DFT results

Q: What does HSE06@PBE give for rhombohedral AgNO$_{3}$ (space group R-3c)?
A: The calculated smallest direct gap is 3.496 eV.